Computed values

GaVC2 (P3m1), (11-20)-oriented surface, 6.7 Å thick film
functional: PBE
remark: doubtful: it includes the strain energy of another functional's geometry
surface energy per unit area: 1.0 J/m²

WSiC2 (P63mc), (11-20) surface, 7.8 Å film
functional: PBE
surface energy per unit area: 1.9 J/m²